Simulation summary

DFT (r2SCAN) run on Cd2C in Fm-3m finished: Poisson's ratio (Voigt–Reuss–Hill average) = 0.324, longitudinal sound velocity v_l (polycrystalline) = 4.348 km/s, transverse wave speed c_T in a polycrystalline solid = 2.218 km/s, Θ_D (elastic) = 289.8 K